{"formula": "the aqueous cleavage of the Ga-O bond of Ga(OH)2(H2O)-OSi(OH)3 (a cluster model of a silicate of Ga) by H3PO4", "case": "3 further explicit waters, etchant at 1 mol/L, a path on which the metal first binds the new group", "xc": "ωB97M-V/C-PCM//B3LYP-D4", "remark": "this method missed its lab check; the metal has fewer neighbors than in many solids, so may react far more easily than its film; the metal may hold too few waters; ωB97M-V's barriers on metals are below measured ones; forms with a further bridge, which can be much lower, were left out", "Gibbs energy barrier at 25 °C (largest rise from the reactants or any minimum reached first) [kJ/mol]": 35.0, "log10 of the Eyring rate per bond in s⁻¹ (25 °C, 1 mol/L of etchant)": 6.7}